Within DFT (PBEsol), KYRuH6 (space group F-43m) is found to have an arithmetic mean of the Voigt and Reuss shear moduli of 31.78 GPa, an E_VRH of 81.57 GPa, a C11 of 119.6 GPa, a C12 of 34.27 GPa and a C44 of 26.06 GPa.

LiSiNO (space group R3m) was studied in SevenNet-l3i5 (machine-learned potential), where its arithmetic mean of the Voigt and Reuss shear moduli equals 71.69 GPa, its E_VRH equals 179.8 GPa, its C11 equals 333.1 GPa, its C12 equals 104.9 GPa, its C13 equals 26.37 GPa and its C33 equals 187.0 GPa.

Within PET-OMat-S (machine-learned potential), CdYAuGa (space group F-43m) is found to have an arithmetic mean of the Voigt and Reuss shear moduli of 17.33 GPa, an E_VRH of 48.17 GPa, a C11 of 83.54 GPa, a C12 of 67.55 GPa, a C44 of 28.90 GPa and a VRH Poisson's ratio of 0.390.

Hf4Ge4Se3S (space group I4mm) was studied in PET-OMat-S (machine-learned potential), where its arithmetic mean of the Voigt and Reuss shear moduli equals 70.50 GPa, its E_VRH equals 174.6 GPa, its highest phonon frequency at q = 0 for the cell used in the calculation equals 250.9 cm-1, its alloy formation enthalpy from the P4/nmm parent compounds HfGeSe and HfGeS equals 9.367 meV atom⁻¹, its VRH Poisson's ratio equals 0.238 and its polycrystalline longitudinal sound velocity equals 4.660 km s⁻¹.